DFT (r2SCAN) gives ZrPt5Co2 (space group I4/mmm) an energy of formation of -0.6 eV/atom.

DFT (PBEsol) gives InAlPSb (space group P3m1) a volume of 27 Å³/atom.

rVV10 predicts that C2H6Cl2SO (space group P2_1) (6 GPa) has a volume of 10 Å³/atom.

DFT (PBEsol) gives Sc2YS (space group R-3m) an energy of formation of -1.0 eV/atom.

DFT (r2SCAN) predicts that Al4CO4 (space group Cmc2_1) (uniaxial strain ∥ [100]: -0.5%) has an onset of strong absorption (10 per μm) of 5.679 eV, a reflectance at 589 nm of 8.308 %, a refractive index at 589 nm of 1.810, an extinction coefficient at 589 nm of 0.000, a refractive index at 193 nm of 2.279 and an extinction coefficient at 193 nm of 0.389. Experimentally, unstrained Al4CO4 (orthorhombic) has a refractive index of 1.985 (at 589 nm, least principal value).

DFT (r2SCAN) gives Ti8FeCo3In4 (space group P1) a volume of 17 Å³/atom.

vdW-DF-cx gives SrMg2Ir4Si4 (space group I-42m) (uniaxial strain ∥ [100]: -3%) a density of states within about 0.4 eV of the Fermi level of 0.381 states/eV per atom.

SevenNet-l3i5 (machine-learned potential) gives Rh3Co4Ni (space group Pm) (remark: without LO-TO splitting) a top optical phonon of 318 cm-1.